hexagonal La2InCuSi2 (P-6m2, hexagonal); PET-OMat-S (machine-learned potential) (remark: without LO-TO splitting); highest optical phonon frequency at Γ: 352 cm⁻¹
tetragonal PbSnSe2 (P4/mmm, tetragonal); PET-OMAD-S (machine-learned potential) (remark: without LO-TO splitting); highest optical phonon frequency at Γ: 93 cm⁻¹
Ag4Si (I-42m); PBEsol (remark: without LO-TO splitting); highest optical phonon frequency at Γ: 346 cm⁻¹
tetragonal AgAlSiO4 (I-4, tetragonal); PBEsol (remark: without LO-TO splitting); highest optical phonon frequency at Γ: 936 cm⁻¹
TiWCrC3 (P3m1), on the lattice of TiWTaC3; PBEsol (remark: without LO-TO splitting); highest optical phonon frequency at Γ: 626 cm⁻¹
monoclinic Ca3Tl3SeS2Cl3 (Cm, monoclinic), +1% uniaxial strain along [100]; r2SCAN+rVV10 (remark: without LO-TO splitting); highest optical phonon frequency at Γ: 252 cm⁻¹
orthorhombic LuTaN2O (Pmc21, orthorhombic); r²SCAN (remark: without LO-TO splitting); highest optical phonon frequency at Γ: 931 cm⁻¹
elpasolite Cs2NaYBr6 (Fm-3m); PBEsol (remark: without LO-TO splitting); highest optical phonon frequency at Γ: 202 cm⁻¹